1. L12 TaRh3 in Pm-3m, (111) surface: RPBE E_ad of H using RPBE -0.67 eV, E_ad of S using RPBE -2.09 eV, RPBE adsorption energy of H relative to that of S 1.43 eV
2. CuZrSb in No. 216: DFT (r2SCAN) modulus of rigidity (G) 10 GPa, modulus of elasticity 30 GPa
3. IrW6Ta in No. 129, (0 0 1) surface plane, slab: large: DFT (r2SCAN) *H2O adsorption energy ΔE from r2SCAN -0.69 eV, *NH3 adsorption energy ΔE from r2SCAN -1.24 eV, ΔE_ad(H2O) − ΔE_ad(NH3) from DFT with r²SCAN 0.55 eV
4. monoclinic lanthanum dititanate: DFT (r2SCAN) calculated density 5.76 g cm⁻³, E_hull (compound itself excluded from the hull) -27 meV/atom, cohesive energy per atom 7.01 eV per atom; vs experimental value: density 5.6 g/cm³
5. bismuth sulfoiodide in No. 164: rev-vdW-DF2 calculated density 6.25 g cm⁻³, E_hull (compound itself excluded from the hull) 28 meV/atom; vs experimental value: BiSI (paraelectric phase I, Pnma): density 6.75 g/cm³ (X-ray density)
6. AlHf3C2 MAX phase: DFT (r2SCAN) magnetic moment per atom 0.00 μB/atom
7. SnZnHf2Sb2 in No. 115: DFT (r2SCAN) magnetic moment per atom 0.00 μB/atom
8. Ti5Os2O2 in I4/mmm: DFT (r2SCAN) bulk elastic modulus 225 GPa
9. MgWN2 in R3m, (01-15) surface: r2SCAN+rVV10 (remark: may be polar) E_surf 3.10 J m⁻²
10. Zr3Y5N8 in No. 166: DFT (r2SCAN) calculated density 6.39 g cm⁻³, E_hull (compound itself excluded from the hull) 4 meV/atom, cohesive energy per atom 6.72 eV per atom, density of states at the Fermi level 0.21 per eV per atom
11. TcReMoSr2TlO12 in No. 15: DFT (r2SCAN) average surface energy of the equilibrium crystal shape 0.23 J m⁻², percentage of total facet area from the dominant form in the equilibrium morphology 64 %, flatness of the equilibrium crystal shape 3.81, energy of formation of a 5 nm nanocrystal -2.180 eV per atom
12. GeSi3 in No. 164: hybrid DFT (HSE06) calculated minimum direct energy gap 1.17 eV, calculated SOC-corrected band gap 0.66 eV